At the MACE-MPA-0 (machine-learned potential) level, NbTaY2O8 in C2, No. 5 (+2.25% equibiaxial strain in (010)) shows a mean atomic volume of 13.1 Å³/atom. According to revTPSS, ZrGeTiSiSe8 in I-4m2, No. 119 (10 GPa) has a calculated band gap of 0.00 eV. According to PET-OMat-S (machine-learned potential), chalcopyrite CdSnP2 in I-42d has a G_VRH of 29.45 GPa, a Young's modulus E in the Hill approximation of 75.00 GPa, a stiffness matrix element C11 of 80.78 GPa, a stiffness matrix element C12 of 40.99 GPa, a stiffness matrix element C13 of 43.54 GPa and a stiffness matrix element C33 of 79.06 GPa. At the MACE-MPA-0 (machine-learned potential) level, Cu3NiAs2 in P-4m2, No. 115 shows a bulk modulus B0 of 109 GPa.